compound & space group & case & theory & result \\
\hline
In$_5$N$_2$P$_3$ & Cm & -1% biaxial strain in the (11-20) plane & r²SCAN & distance from phosphorus to the furthest atom in its first coordination sphere 2.536 Å; ε$_{zz}$ (z normal to the (11$\bar{2}$0) plane) 0.836 % \\
In3PAs2 & Pmm2 & - & r²SCAN & distance from phosphorus to the furthest atom in its first coordination sphere 2.580 Å \\
In$_2$TeP & Imma & at 6 GPa & r2SCAN+D3(BJ) & distance from phosphorus to the furthest atom in its first coordination sphere 2.660 Å; ΔV/V$_0$ -12.66 % \\
GaAlPAs & Pmm2 & -0.8% uniaxial strain along [010] & PBEsol & distance from phosphorus to the furthest atom in its first coordination sphere 2.379 Å; average transverse strain 0.197 % \\